Simulation summary

ZnS (F-43m), cleavage on the (110) plane; DFT (r2SCAN) (remark: this method missed its lab check; leaves out plastic flow and lattice trapping); Griffith fracture toughness K_Ic (min. over crack front orientations): 0.323 MPa m^0.5; highest mode-I Griffith critical stress intensity K<sub>G</sub> among all crack-front directions: 0.355 MPa m^0.5
ScAl<sub>3</sub> (Pm-3m), mode I cleavage on (100), L12 structure; DFT (r2SCAN) (remark: this method missed its lab check; leaves out plastic flow and lattice trapping); Griffith critical stress intensity factor K_Ic: 0.76 MPa m^0.5
NiSi (Pnma), mode I cleavage on (101), MnP structure, setting with c > a > b; DFT (r2SCAN) (remark: this method missed its lab check; leaves out plastic flow and lattice trapping); Griffith fracture toughness K_Ic (min. over crack front orientations): 0.99 MPa m^0.5; highest mode-I Griffith critical stress intensity K<sub>G</sub> among all crack-front directions: 1.04 MPa m^0.5
TiN (Fm-3m), mode I cleavage on (211); DFT (r2SCAN) (remark: this method missed its lab check; r2SCAN probably overstates the clean faces' magnetism; leaves out plastic flow and lattice trapping); Griffith fracture toughness K_Ic (min. over crack front orientations): 1.76 MPa m^0.5; highest mode-I Griffith critical stress intensity K<sub>G</sub> among all crack-front directions: 1.78 MPa m^0.5
MoSi<sub>2</sub> (I4/mmm), mode I cleavage on (112), C11b-structured; DFT (r2SCAN) (remark: this method missed its lab check; leaves out plastic flow and lattice trapping); Griffith fracture toughness K_Ic (min. over crack front orientations): 1.51 MPa m^0.5; highest mode-I Griffith critical stress intensity K<sub>G</sub> among all crack-front directions: 1.57 MPa m^0.5
Al (Fm-3m), mode I cleavage on (110); DFT (r2SCAN) (remark: this method missed its lab check; leaves out plastic flow and lattice trapping); Griffith fracture toughness K_Ic (min. over crack front orientations): 0.53 MPa m^0.5; highest mode-I Griffith critical stress intensity K<sub>G</sub> among all crack-front directions: 0.54 MPa m^0.5
Ru (P6<sub>3</sub>/mmc), mode I cleavage on (01-12); DFT (r2SCAN) (remark: this method missed its lab check; leaves out plastic flow and lattice trapping); Griffith fracture toughness K_Ic (min. over crack front orientations): 1.91 MPa m^0.5; highest mode-I Griffith critical stress intensity K<sub>G</sub> among all crack-front directions: 1.94 MPa m^0.5
WSe2 (P63/mmc), cleavage on the (0001) plane, 2H polytype; r2SCAN+rVV10 (remark: this method missed its lab check; leaves out plastic flow and lattice trapping); Griffith critical stress intensity factor K_Ic: 0.135 MPa m^0.5
In (I4/mmm), mode I cleavage on (001), body-centred tetragonal structure; DFT (r2SCAN) (remark: this method missed its lab check; in r2SCAN the structure is unstable, or nearly so, even before it's strained; leaves out plastic flow and lattice trapping); Griffith fracture toughness K_Ic (min. over crack front orientations): 0.102 MPa m^0.5; highest mode-I Griffith critical stress intensity K<sub>G</sub> among all crack-front directions: 0.108 MPa m^0.5
WC (P-6m2), cleavage on the (10-10) plane, WC-type structure; DFT (r2SCAN) (remark: this method missed its lab check; leaves out plastic flow and lattice trapping); Griffith fracture toughness K_Ic (min. over crack front orientations): 2.21 MPa m^0.5; highest mode-I Griffith critical stress intensity K<sub>G</sub> among all crack-front directions: 2.35 MPa m^0.5
Rh (Fm-3m), mode I cleavage on (100); DFT (r2SCAN) (remark: this method missed its lab check; leaves out plastic flow and lattice trapping); Griffith fracture toughness K_Ic (min. over crack front orientations): 1.50 MPa m^0.5; highest mode-I Griffith critical stress intensity K<sub>G</sub> among all crack-front directions: 1.52 MPa m^0.5
AlNi (Pm-3m), mode I cleavage on (110); DFT (r2SCAN) (remark: this method missed its lab check; leaves out plastic flow and lattice trapping); Griffith fracture toughness K_Ic (min. over crack front orientations): 0.86 MPa m^0.5; highest mode-I Griffith critical stress intensity K<sub>G</sub> among all crack-front directions: 0.99 MPa m^0.5
InSb (F-43m), mode I cleavage on (110); DFT (r2SCAN) (remark: this method missed its lab check; leaves out plastic flow and lattice trapping); Griffith fracture toughness K_Ic (min. over crack front orientations): 0.226 MPa m^0.5; highest mode-I Griffith critical stress intensity K<sub>G</sub> among all crack-front directions: 0.242 MPa m^0.5
RuSi (Pm-3m), mode I cleavage on (100); DFT (r2SCAN) (remark: this method missed its lab check; r2SCAN probably overstates the clean faces' magnetism; leaves out plastic flow and lattice trapping); Griffith fracture toughness K_Ic (min. over crack front orientations): 1.13 MPa m^0.5; highest mode-I Griffith critical stress intensity K<sub>G</sub> among all crack-front directions: 1.15 MPa m^0.5
TiSi2 (Fddd), cleavage on the (101) plane, C54 structure, axes b < a < c; DFT (r2SCAN) (remark: this method missed its lab check; leaves out plastic flow and lattice trapping); Griffith fracture toughness K_Ic (min. over crack front orientations): 1.05 MPa m^0.5; highest mode-I Griffith critical stress intensity K<sub>G</sub> among all crack-front directions: 1.08 MPa m^0.5
ZnO (P6<sub>3</sub>mc), mode I cleavage on (10-10), wurtzite; DFT (r2SCAN) (remark: this method missed its lab check; leaves out plastic flow and lattice trapping); Griffith fracture toughness K_Ic (min. over crack front orientations): 0.54 MPa m^0.5; highest mode-I Griffith critical stress intensity K<sub>G</sub> among all crack-front directions: 0.56 MPa m^0.5
PbS (Fm-3m), cleavage on the (110) plane; DFT (r2SCAN) (remark: this method missed its lab check; may depend on the slab's thickness; leaves out plastic flow and lattice trapping); Griffith fracture toughness K_Ic (min. over crack front orientations): 0.224 MPa m^0.5; highest mode-I Griffith critical stress intensity K<sub>G</sub> among all crack-front directions: 0.246 MPa m^0.5
SiC (P6<sub>3</sub>mc), mode I cleavage on (01-12), 4H phase; DFT (r2SCAN) (remark: this method missed its lab check; may depend on the slab's thickness; leaves out plastic flow and lattice trapping); Griffith fracture toughness K_Ic (min. over crack front orientations): 1.81 MPa m^0.5; highest mode-I Griffith critical stress intensity K<sub>G</sub> among all crack-front directions: 1.83 MPa m^0.5
CaF<sub>2</sub> (Fm-3m), mode I cleavage on (311), isostructural with calcium fluoride; DFT (r2SCAN) (remark: this method missed its lab check; leaves out plastic flow and lattice trapping); Griffith fracture toughness K_Ic (min. over crack front orientations): 0.454 MPa m^0.5; highest mode-I Griffith critical stress intensity K<sub>G</sub> among all crack-front directions: 0.46 MPa m^0.5
Ag (Fm-3m), mode I cleavage on (100); DFT (r2SCAN) (remark: this method missed its lab check; leaves out plastic flow and lattice trapping); Griffith fracture toughness K_Ic (min. over crack front orientations): 0.397 MPa m^0.5; highest mode-I Griffith critical stress intensity K<sub>G</sub> among all crack-front directions: 0.422 MPa m^0.5
NbC (Fm-3m), cleavage on the (211) plane; DFT (r2SCAN) (remark: this method missed its lab check; may depend on the slab's thickness; r2SCAN probably overstates the clean faces' magnetism; leaves out plastic flow and lattice trapping); Griffith fracture toughness K_Ic (min. over crack front orientations): 1.75 MPa m^0.5; highest mode-I Griffith critical stress intensity K<sub>G</sub> among all crack-front directions: 1.78 MPa m^0.5
Cu (Fm-3m), mode I cleavage on (311); DFT (r2SCAN) (remark: this method missed its lab check; leaves out plastic flow and lattice trapping); Griffith fracture toughness K_Ic (min. over crack front orientations): 0.78 MPa m^0.5; highest mode-I Griffith critical stress intensity K<sub>G</sub> among all crack-front directions: 0.82 MPa m^0.5